Calculated properties

At the rev-vdW-DF2 level, CCO on Rh(211) shows a minimum adsorbate–surface C–Rh distance of 2.00 Å, a d_C–C of the adsorbed species of 1.47 Å and a C–O bond length in the adsorbate of 1.22 Å.